{"formula": "gas-phase dissociation MoCpH(CO)2⁺ → MoCp(CO)2⁺ + H", "xc": "ωB97M-V//ωB97X-D3(BJ)", "remark": "not checked against measurements; a ground state's spin is unsure", "dissociation energy at 0 K [eV]": 2.46}
{"formula": "aqueous cleavage of the Sn-O bond of Sn(OH)3-OIn(OH)2(H2O) (a cluster model of an oxide of In, Ga, Zn or Sn, such as IGZO or ITO) by OH⁻", "case": "3 further explicit waters, etchant at 1 mol/L, hydrolysis", "xc": "PBE0-D3(BJ)/SMD//B3LYP-D4", "remark": "this method missed its lab check; includes the metal's uptake of water; the metal may hold too few waters; forms with a further bridge, which can be much lower, were left out", "Gibbs energy of the reactant complex relative to the separated reactants (25 °C) [kJ/mol]": -104.6, "Gibbs energy of the transition state relative to the separated reactants (Sn-O breaks, 25 °C) [kJ/mol]": -66.5, "Gibbs energy of the product complex relative to the separated reactants (25 °C) [kJ/mol]": -70.7}
{"formula": "F_O defect in a-In-Ga-O (In/Ga = 1/5)", "case": "at an O site originally bonded to Ga at 1.89 Å, Ga at 1.93 Å, Ga at 2.06 Å, Ga at 2.28 Å", "xc": "HSE06 (relaxed in HSE06)", "remark": "a learned potential made the glass; not checked against measurements; one site in one model; includes a lasting rearrangement of the glass", "transition level below conduction band (+1/-1) [eV]": -0.77}
{"formula": "NMe3 adsorbed on α-cristobalite SiO2(101) with 2.4 OSiMe3 and 2.4 OH per nm²", "case": "coverage 0.61 per nm², intact", "xc": "r2SCAN+rVV10", "remark": "distant slab atoms move, so it may depend on the cell's size; one of several forms of this termination", "deformation energy of the surface [eV]": 0.44, "deformation energy of the adsorbate [eV]": 0.01, "interaction energy of the deformed adsorbate and surface [eV]": -1.09, "nonlocal dispersion term of the adsorption energy [eV]": -0.46}